[PBEsol] Hf2NbCr2C5 (space group R3m), neutral Hf-on-Nb antisite, 40-atom cell: density of states within about 0.4 eV of the Fermi level = 0.406 states/eV per atom, spin polarisation near the Fermi level = 15.47 %, net spin moment of the cell = 7.301 μB, largest spin moment on one atom = 1.405 μB
[PBEsol] Pd9V2Y (space group P4/mmm), point defect In(Pd) (site 2 of 4), on 1 of 18 sublattice sites: density of states within about 0.4 eV of the Fermi level = 0.758 states/eV per atom, spin polarisation near the Fermi level = 75.21 %, net spin moment of the cell = 6.107 μB, largest spin moment on one atom = 1.462 μB
[LDA] CSnY3 (space group Pm-3m), point defect Cd(Sn), on 1 of 8 sublattice sites: density of states within about 0.4 eV of the Fermi level = 0.397 states/eV per atom
[HISS] Al4Ca2CuGa3 (space group P-4m2), neutral point defect Ga(Al) (site 1 of 3), 30-site supercell: density of states within about 0.4 eV of the Fermi level = 0.206 states/eV per atom
[HSE12] ordered Zr0.5Ti1.5N (space group Amm2): density of states within about 0.4 eV of the Fermi level = 0.332 states/eV per atom
[r2SCAN-L] AlC2GeMo4 (space group P-6m2), point defect Pb(Ge), on 1 of 4 sublattice sites: density of states within about 0.4 eV of the Fermi level = 0.607 states/eV per atom
[HSE06] Mg2PdNi (space group P4/mmm), Cd substituting for Mg, 1 in 16: density of states within about 0.4 eV of the Fermi level = 0.271 states/eV per atom
[r²SCAN] Co3Fe2 (space group P-6m2): density of states within about 0.4 eV of the Fermi level = 0.918 states/eV per atom, spin polarisation near the Fermi level = -72.60 %, largest spin moment on one atom = 2.718 μB
[MS-B86bl] As2Ga6N3P (space group P31m): density of states within about 0.4 eV of the Fermi level = 0.099 states/eV per atom
[PBEsol] Hf4PdPt (space group P4/mmm), point defect Zn(Pt), on 1 of 4 sublattice sites: density of states within about 0.4 eV of the Fermi level = 0.630 states/eV per atom
[r2SCAN+D3(BJ)] Zr2Ti2Se5Te3 (space group P1), neutral Ti vacancy, 36-atom cell: density of states within about 0.4 eV of the Fermi level = 0.309 states/eV per atom
[HSEsol] GeLaSeY (space group R3m), point defect P(Ge), on 1 of 7 sublattice sites (remark: doubtful: the average over energy may be far from the value at the Fermi level itself, and can even change the other way): density of states within about 0.4 eV of the Fermi level = 0.140 states/eV per atom